## eta-AuSn4 (Ccce), +1.5% biaxial strain in the (010) plane
DFT (LDA) results
theoretical bandgap: 0.00 eV

## MgI2 (R-3m)
PBE+D3(BJ) results
softest optical mode frequency at q = 0 (negative if unstable): 64.88 cm-1

## NaAuRe2O8 (I-4), at 4.5 GPa
DFT-PBEsol results
remark: doubtful
harmonic average of the effective mass of holes over crystal directions: 3.824 m_0

## zinc blende ZnSe, -1.5% biaxial strain in the (001) plane
DFT-PBEsol results
softest optical mode frequency at q = 0 (negative if unstable): 213.4 cm-1